Calculated properties

| Crystal | Case | Theory | Remark | Transition-state destabilization relative to the clean surface, both energies referenced to the gas (positive = less stable) [eV] |
|---|---|---|---|---|
| surface step CH3CH2OH* + F* → CH3CH2O* + HF* on an Mo(110) slab carrying 10.7 preadsorbed F atoms per nm² | supercell area of 1.12 nm² | optB88-vdW//rev-vdW-DF2 | the same calculation in rev-vdW-DF2 missed its lab check on clean surfaces' barriers; the layer has a lower arrangement that the search missed | 0.28 |
| reaction RuCp2* → Ru(Cp)* + (Cp)* on Ru(0001) precovered with 1.3 (Cp) per nm² | supercell area of 1.59 nm² | RPBE//rev-vdW-DF2 | DFT didn't follow the whole path; it binds differently on the clean surface; the clean surface's value is doubtful | 0.71 |
| dissociation step *RhCl(CO)2 → *RhCl(CO) + *CO on Cl/Rh(111) with 6.0 Cl atoms per nm² already on the surface | supercell area of 1.01 nm² | rev-vdW-DF2 | this method missed its lab check on clean surfaces' barriers | 1.46 |
| the reaction Ir(MeCp)(cod)* → Ir(cyclo[CCH2CH2CHCHCH2CH2CH])(MeCp)* + H* on Ir(111) precovered with 1.2 (MeCp) per nm² | 1.61 nm² cell, cod: 1,5-cyclooctadiene | rev-vdW-DF2 | this method missed its lab check on clean surfaces' barriers; the barrier may be too high, as the path starts above the reactants' lowest state; it binds differently on the clean surface; the clean surface's value is doubtful | 0.59 |
| the reaction AlH3(N(CH3)3)* → AlH3* + N(CH3)3* on Al/Ni-terminated NiAl(110) precovered with 2.4 acac per nm² | 1.64 nm² cell, acac: acetylacetonate | rev-vdW-DF2 | this method missed its lab check on clean surfaces' barriers; the clean surface's cell may differ in width; the clean surface's value is doubtful | -0.18 |